r2SCAN predicts that AlB2-type NbB2 (space group P6/mmm) (-1.6% biaxial strain in the (10-10) plane) has a c of 3.269 angstrom, a ρ of 7.032 g/cm3, a mean nearest-neighbour (NN) spacing of 1.985 angstrom, a shortest Nb–neighbor distance in the first coordination shell of 2.413 angstrom, a maximum distance from Nb to its first-shell neighbors of 2.435 angstrom and a (10-10) out-of-plane strain of 0.858 %. Experiment gives unstrained NbB2 (AlB2 type (C32), P6/mmm) a = 3.089, c = 3.303 Å (ideal composition, X-ray diffraction). Experiment gives unstrained NbB2 (hexagonal, P6/mmm) a density of 6.97 g/cm³.
HSE06 gives AuPdSb (space group F-43m) (remark: without LO-TO splitting) a highest phonon wavenumber at q = 0 (without LO–TO splitting) of 156 cm^-1.
rVV10 gives orthorhombic GaAlO$_2$Cl$_2$ (space group Pmm2) (remark: without LO-TO splitting) a highest phonon wavenumber at q = 0 (without LO–TO splitting) of 738 cm^-1.
HSE06 gives orthorhombic GeTe$_2$ (space group Pbcn) a formation enthalpy of 0.07 eV/atom.